First-principles data

Compound & Symmetry & System & Method & Remark & Result \\
\hline
rhombohedral AlLaO$_{3}$ & R-3c, No. 167 & iron in an interstitial position, atoms exchanged with reservoirs of the pure elements & r²SCAN with HSE06 band edges & a lower state may be missing; not checked against measurements & formation energy with Fermi level in mid gap 4.91 eV; most stable charge with Fermi level in mid gap 2 e \\
monoclinic ZrO$_{2}$ & - & titanium-on-zirconium substitution next to a silicon-on-zirconium substitution, lowest-energy structure taken separately for each charge & DD-r²SCAN & the supercell may bias an open shell's anisotropy; not checked against measurements & slope of the formation energy with tensile biaxial strain in the (001) plane (charge -1, Fermi level at the valence band top) 170 meV/%; slope of the formation energy with tensile strain under uniaxial stress along [100] (charge -1, Fermi level at the valence band top) -13 meV/% \\
Ti$_{3}$AlC(001)/m-HfO$_{2}$(001)/Ti$_{3}$AlC(001) stack & - & H on O's site (1.6 Å into the monoclinic HfO2(001) from the electrode's outer plane; nearest its centre are H at 0.0 Å, Ti at 1.8 Å and Hf at 2.0 Å) in a stack & PBEsol on r²SCAN geometries & atoms' shifts narrowly missed their lab check; one small model of the interface; the stack's own moments are left out & initial-state O 1s binding-energy shift caused by the defect (one atom 3.7 Å from the defect's centre, the higher in value of 2 sorts there) 0.02 eV; initial-state C 1s binding-energy shift caused by the defect (one atom 3.7 Å from the defect's centre) 0.05 eV; initial-state O 1s binding-energy shift caused by the defect (one atom 3.8 Å from the defect's centre) -0.02 eV; initial-state Ti 2p binding-energy shift caused by the defect (one atom 3.8 Å from the defect's centre) -0.05 eV \\
WS$_{2}$ monolayer & - & one impact of a neutral 25 eV H atom, polar angle 0°, impact parameter 0.49 Å relative to the outermost S and 1.42 Å relative to W 1.6 Å below the top, 0 K, depth referenced to the highest host atom (negative above) & r²SCAN molecular dynamics & the pseudopotentials make the closest collision's repulsion too low; one trajectory, not a mean & kinetic energy of the slab (at 72.7 fs) 5.85 eV; kinetic energy of the slab (at 565.3 fs) 4.76 eV \\